* CsMgBr3 (P63/mmc), neutral Cs vacancy, 30-atom cell, from the pure elements: SevenNet-l3i5 (machine-learned potential) formation enthalpy 3.4 eV
* Ca5InGa2 (Fmmm), neutral Ca vacancy (14-fold site), 32-atom cell, from the pure elements: SevenNet-0 (machine-learned potential) formation enthalpy 1.0 eV
* CdRhF6 (R-3), neutral interstitial oxygen, relative to the pure elements, supercell of 32 atoms: r2SCAN formation enthalpy 1.8 eV
* NiRhF6 (P312), neutral vacancy on the fluorine sublattice, relative to the pure elements, supercell of 24 atoms: r2SCAN+rVV10 (remark: doubtful: it includes the strain energy of another functional's geometry) formation enthalpy 3.4 eV
* Mg2Ir5AlB2 (P4/mbm), neutral antisite magnesium on the aluminum sublattice, relative to the pure elements, supercell of 40 atoms: r2SCAN formation enthalpy 1.7 eV
* CsAu3S2 (P-3m1), neutral Cs vacancy, 36-atom cell, from the pure elements: HSE06 (remark: doubtful: it includes the strain energy of another functional's geometry) formation enthalpy 3.9 eV
* Sn3Si4C3 (P1), neutral interstitial oxygen, relative to the pure elements, supercell of 30 atoms: SevenNet-l3i5 (machine-learned potential) formation enthalpy -3.0 eV
* Sc4Ag2InAl (R-3m), neutral In-on-Ag antisite, 32-atom cell, from the pure elements: r2SCAN formation enthalpy -0.4 eV
* Ag3SbF12 (P-1), neutral vacancy on the fluorine sublattice (site 1 of 6), relative to the pure elements, supercell of 32 atoms: r2SCAN formation enthalpy 1.6 eV
* Ir2Ga (P2/m), neutral interstitial hydrogen, supercell of 24 atoms, under gallium-rich conditions: SOGGA (remark: doubtful: it includes the strain energy of another functional's geometry) formation enthalpy 0.3 eV
* Au3In4 (I-43d), neutral antisite indium on the gold sublattice, supercell of 28 atoms, under gold-rich conditions: rMS-RPBEl (remark: doubtful: it includes the strain energy of another functional's geometry) formation enthalpy 1.1 eV
* GaAl6As6Sb (R3m), neutral vacancy on the aluminum sublattice (site 5 of 6), relative to the pure elements, supercell of 42 atoms: PBEsol (remark: doubtful) formation enthalpy 3.5 eV
* Sn2Si4C5Ge (P2), neutral vacancy on the carbon sublattice (site 1 of 3), relative to the pure elements, supercell of 24 atoms: r2SCAN formation enthalpy -1.0 eV
* Hf6TiN7 (R-3), neutral vacancy on the nitrogen sublattice (next to 5 Hf and 1 Ti), relative to the pure elements, supercell of 28 atoms: r2SCAN (remark: doubtful) formation enthalpy 3.4 eV
* Ti2ZnSb3 (P-4m2), neutral antisite zinc on the antimony sublattice (5-fold site), relative to the pure elements, supercell of 24 atoms: LDA (remark: doubtful: it includes the strain energy of another functional's geometry) formation enthalpy 1.8 eV
* Ca2IrPt3Al4 (P-4m2), neutral aluminum self-interstitial, relative to the pure elements, supercell of 30 atoms: PET-OMAD-S (machine-learned potential) formation enthalpy 1.9 eV
* TiRuCoGe (F-43m), neutral vacancy on the cobalt sublattice, relative to the pure elements, supercell of 32 atoms: r2SCAN (remark: doubtful) formation enthalpy 0.3 eV
* Cs2SrMgBi2 (P-4m2), neutral bismuth self-interstitial, relative to the pure elements, supercell of 24 atoms: r2SCAN+rVV10 formation enthalpy 0.7 eV
* Pt7Ge (Fm-3m), neutral antisite germanium on the platinum sublattice (next to 12 Pt), supercell of 32 atoms, under platinum-rich conditions: LDA (remark: doubtful: it includes the strain energy of another functional's geometry) formation enthalpy 0.6 eV
* Al4PAs3 (R3m), neutral vacancy on the aluminum sublattice (site 1 of 4), relative to the pure elements, supercell of 32 atoms: LDA (remark: doubtful: it includes the strain energy of another functional's geometry) formation enthalpy 4.7 eV
* Ti4N2PSb (P-6m2), neutral antisite antimony on the phosphorus sublattice, relative to the pure elements, supercell of 32 atoms: PBEsol formation enthalpy 2.3 eV
* Y2Pd4ZnSi3 (P-4m2), neutral vacancy on the palladium sublattice (site 1 of 3), relative to the pure elements, supercell of 30 atoms: optPBE-vdW (remark: doubtful: it includes the strain energy of another functional's geometry) formation enthalpy 1.9 eV
* Hf3TaSe8 (P-3m1), neutral vacancy on the selenium sublattice (site 3 of 4), relative to the pure elements, supercell of 36 atoms: HSE06+D3(BJ) (remark: doubtful: it includes the strain energy of another functional's geometry) formation enthalpy 4.5 eV
* Ce5Fe2B6 (R-3m), neutral vacancy on the cerium sublattice (17-fold site), relative to the pure elements, supercell of 52 atoms: r2SCAN (remark: doubtful: this method may have relaxed the cell to another structure than the given one) formation enthalpy 1.6 eV